Q: What does optB88-vdW give for the (11$\bar{2}$0) face of Mg$_{2}$CdZnTe$_{4}$ (space group R3m) (film thickness 9.0 Å)?
A: The VBM depth below vacuum is 5.67 eV.